[r2SCAN with half a core hole] InGaZnO4 (amorphous, quench rate = 270 K/ps), O atom (neighbours In at 2.11 Å (which has 5 O), In at 2.25 Å (6 O), In at 2.27 Å (6 O), In at 2.39 Å (6 O)), pristine, quenched model 3, 1 eV broadening, energies calibrated against the measured ZnO peak (remark: such values missed their lab check; a learned potential made the glass): O K-edge onset energy (σ = 0.25 Mb) = 531.18 eV, O K-edge absorption centroid position in the 528–548 eV window = 537.98 eV, oxygen K-edge absorption peak energy (1st of 3 peaks) = 533.0 eV, energy of the 2nd of 3 peaks in the O K-edge XANES = 537.6 eV, O K-edge absorption peak energy (3rd of 3 peaks) = 545.3 eV
[r2SCAN with half a core hole] amorphous 5:1:6 indium-gallium-zinc oxide, O atom (of a hydroxyl; neighbours Zn at 2.01 Å (which has 4 O), In at 2.17 Å (5 O), Zn at 2.32 Å (5 O); H at 0.990 Å; 0.99 Å from the defect) at interstitial H (charge +1; as a hydroxyl; nearest metals Zn at 2.4 Å, Zn at 2.4 Å, In at 2.5 Å, Zn at 2.8 Å and In at 2.9 Å), spectrum broadened by 1 eV, photon energies calibrated using the experimental ZnO peak (remark: such values missed their lab check; a learned potential made the glass): O K-edge onset energy (σ = 0.25 Mb) = 533.12 eV, O K-edge absorption centroid position in the 528–548 eV window = 539.96 eV, oxygen K-edge absorption peak energy (1st of 2 peaks) = 537.7 eV, energy of the 2nd of 2 peaks in the O K-edge XANES = 540.7 eV